At the r²SCAN, with faces that a learned potential relaxed and DFT didn't level, Y5W2O12 (space group C2/m) shows an E_form of a 5 nm particle from MLFF-relaxed slabs not re-relaxed in DFT of -3.219 eV atom⁻¹.
At the r²SCAN+rVV10, with faces that a learned potential relaxed and DFT didn't level, Sc5Sb3 (space group Pnma) shows an E_form of a 5 nm particle from MLFF-relaxed slabs not re-relaxed in DFT of -0.768 eV atom⁻¹.
According to r²SCAN, with faces that a learned potential relaxed and DFT didn't, AgAsTeO6 (space group P-31c) has an E_form of a 5 nm particle from MLFF-relaxed slabs not re-relaxed in DFT of -0.907 eV atom⁻¹.
According to r²SCAN, with faces that a learned potential relaxed and DFT didn't, YVO4 (space group I41/amd) has an E_form of a 5 nm particle from MLFF-relaxed slabs not re-relaxed in DFT of -3.188 eV atom⁻¹.
According to r²SCAN+rVV10, with faces that a learned potential relaxed and DFT didn't, trigonal gallium vanadium oxide (Ga₂V₄O₉) (space group P3̄c1, #165) has an E_form of a 5 nm particle from MLFF-relaxed slabs not re-relaxed in DFT of -2.350 eV atom⁻¹.
At the r²SCAN, with faces that a learned potential relaxed and DFT didn't level, trigonal ordered Mg₀.₁₂₅Cd₀.₈₇₅O (space group P3m1, #156) shows an E_form of a 5 nm particle from MLFF-relaxed slabs not re-relaxed in DFT of -1.241 eV atom⁻¹.
At the r²SCAN, with faces that a learned potential relaxed and DFT didn't level, trigonal nickel aluminum oxide (Ni₃AlO₆) (space group P3̄m1, #164) shows an E_form of a 5 nm particle from MLFF-relaxed slabs not re-relaxed in DFT of -1.486 eV atom⁻¹.
According to r²SCAN, with faces that a learned potential relaxed and DFT didn't, monoclinic Pb₃CuGe₅O₁₄ (space group C2/c, #15) has an E_form of a 5 nm particle from MLFF-relaxed slabs not re-relaxed in DFT of -1.506 eV atom⁻¹.
At the r²SCAN, with faces that a learned potential relaxed and DFT didn't level, trirutile LiV₂F₆ shows an E_form of a 5 nm particle from MLFF-relaxed slabs not re-relaxed in DFT of -3.163 eV atom⁻¹.
At the r²SCAN, with faces that a learned potential relaxed and DFT didn't level, monoclinic bismuth sulfide (Bi₅S₇) (space group C2/m, #12) (face: (2 0 -1)) shows an E_form of a 5 nm particle from MLFF-relaxed slabs not re-relaxed in DFT of -0.264 eV atom⁻¹.
According to r²SCAN+rVV10, with faces that a learned potential relaxed and DFT didn't, hexagonal intermetallic ScTi (space group P6̄m2, #187) has an E_form of a 5 nm particle from MLFF-relaxed slabs not re-relaxed in DFT of 0.402 eV atom⁻¹.
At the r²SCAN+rVV10, with faces that a learned potential relaxed and DFT didn't level, monoclinic NiC₈O₂N₆H₁₂S₂ (space group P2₁/c, #14) shows an E_form of a 5 nm particle from MLFF-relaxed slabs not re-relaxed in DFT of -0.069 eV atom⁻¹.
At the r²SCAN, with faces that a learned potential relaxed and DFT didn't level, CdGeO3 (space group C2/c) shows an E_form of a 5 nm particle from MLFF-relaxed slabs not re-relaxed in DFT of -1.537 eV atom⁻¹.
According to r²SCAN, with faces that a learned potential relaxed and DFT didn't, monoclinic ordered In₀.₅Ga₁.₅O₃ (space group Cm, #8) has an E_form of a 5 nm particle from MLFF-relaxed slabs not re-relaxed in DFT of -1.809 eV atom⁻¹.
At the r²SCAN+rVV10, with faces that a learned potential relaxed and DFT didn't level, tetragonal intermetallic SrAg₈Ga₄ (space group I4/mmm, #139) shows an E_form of a 5 nm particle from MLFF-relaxed slabs not re-relaxed in DFT of 0.014 eV atom⁻¹.
At the r²SCAN, with faces that a learned potential relaxed and DFT didn't level, alpha-strontium metasilicate (space group C2/c, #15) (face: (0 0 1)) shows an E_form of a 5 nm particle from MLFF-relaxed slabs not re-relaxed in DFT of -3.154 eV atom⁻¹.
According to r²SCAN, with faces that a learned potential relaxed and DFT didn't, hexagonal BaSi₄O₉ (space group P6̄c2, #188) (face: (1 1 2)) has an E_form of a 5 nm particle from MLFF-relaxed slabs not re-relaxed in DFT of -2.961 eV atom⁻¹.
According to r²SCAN, with faces that a learned potential relaxed and DFT didn't, cubic hafnium nitride (Hf₄N) (space group Pm3̄m, #221) has an E_form of a 5 nm particle from MLFF-relaxed slabs not re-relaxed in DFT of -0.451 eV atom⁻¹.
At the r²SCAN, with faces that a learned potential relaxed and DFT didn't level, CF-type monocalcium aluminate shows an E_form of a 5 nm particle from MLFF-relaxed slabs not re-relaxed in DFT of -3.169 eV atom⁻¹.
According to r²SCAN, with faces that a learned potential relaxed and DFT didn't, orthorhombic gallium hafnium oxide (Ga₂HfO₅) (space group Cmcm, #63) has an E_form of a 5 nm particle from MLFF-relaxed slabs not re-relaxed in DFT of -2.517 eV atom⁻¹.
According to r²SCAN, with faces that a learned potential relaxed and DFT didn't, Lu2ReC2 (space group Pnma) has an E_form of a 5 nm particle from MLFF-relaxed slabs not re-relaxed in DFT of -0.321 eV atom⁻¹.
At the r²SCAN+rVV10, with faces that a learned potential relaxed and DFT didn't level, Zn2SnGeAs4 (space group I-4) (face: (0 0 1)) shows an E_form of a 5 nm particle from MLFF-relaxed slabs not re-relaxed in DFT of -0.063 eV atom⁻¹.
According to r²SCAN, with faces that a learned potential relaxed and DFT didn't, orthorhombic zirconium titanium nitride (Zr₂TiN) (space group Immm, #71) has an E_form of a 5 nm particle from MLFF-relaxed slabs not re-relaxed in DFT of -0.735 eV atom⁻¹.
According to r²SCAN, with faces that a learned potential relaxed and DFT didn't, tetragonal lanthanum tin oxide (LaSnO) (space group P4/nmm, #129) (face: (0 0 1)) has an E_form of a 5 nm particle from MLFF-relaxed slabs not re-relaxed in DFT of -2.154 eV atom⁻¹.
According to r²SCAN, with faces that a learned potential relaxed and DFT didn't, tetragonal europium iridium indium germanide (EuIr₄In₂Ge₄) (space group I4̄2m, #121) has an E_form of a 5 nm particle from MLFF-relaxed slabs not re-relaxed in DFT of -0.315 eV atom⁻¹.
At the r²SCAN, with faces that a learned potential relaxed and DFT didn't level, orthorhombic intermetallic Mg₂MnGa₃ (space group Cmcm, #63) shows an E_form of a 5 nm particle from MLFF-relaxed slabs not re-relaxed in DFT of -0.063 eV atom⁻¹.
At the r²SCAN, with faces that a learned potential relaxed and DFT didn't level, monoclinic intermetallic PdAl₃ (space group P2₁/m, #11) shows an E_form of a 5 nm particle from MLFF-relaxed slabs not re-relaxed in DFT of -0.296 eV atom⁻¹.
According to r²SCAN+rVV10, with faces that a learned potential relaxed and DFT didn't, rhombohedral ScNb₃(PO₄)₆ (space group R3, #146) (face: (1 0 4)) has an E_form of a 5 nm particle from MLFF-relaxed slabs not re-relaxed in DFT of -2.599 eV atom⁻¹.
At the r²SCAN, with faces that a learned potential relaxed and DFT didn't level, Ba4Nb3O10 (space group I4/mmm) shows an E_form of a 5 nm particle from MLFF-relaxed slabs not re-relaxed in DFT of -2.943 eV atom⁻¹.
According to r²SCAN, with faces that a learned potential relaxed and DFT didn't, orthorhombic intermetallic TcCo₂Ga₈ (space group Cmmm, #65) has an E_form of a 5 nm particle from MLFF-relaxed slabs not re-relaxed in DFT of 0.035 eV atom⁻¹.
At the r²SCAN, with faces that a learned potential relaxed and DFT didn't level, orthorhombic intermetallic Mn₂Fe₃Ga₃ (space group Pmmm, #47) shows an E_form of a 5 nm particle from MLFF-relaxed slabs not re-relaxed in DFT of 0.051 eV atom⁻¹.
According to r²SCAN, with faces that a learned potential relaxed and DFT didn't, NaInSi₂O₆ pyroxene (face: (1 1 -1)) has an E_form of a 5 nm particle from MLFF-relaxed slabs not re-relaxed in DFT of -2.528 eV atom⁻¹.